Computed values

When the etch step (*O)2Si(OH)2 + H2O(g) → (*O)Si(OH)3 + *OH (H2O breaking the Si-O back bond, with a neighbouring group of the surface as the proton's relay; once the site has reacted with 1 H2O) on (10-10) face of α-quartz SiO2 carrying 7.6 vicinal silanol groups per nm² (1.31 nm² cell) is calculated with r2SCAN+rVV10, the length of the new Si-O bond in the product is 1.63 Å, the length of the new O-H bond in the product (shorter of two) is 0.98 Å and the length of the new O-H bond in the product (longer of two) is 0.98 Å.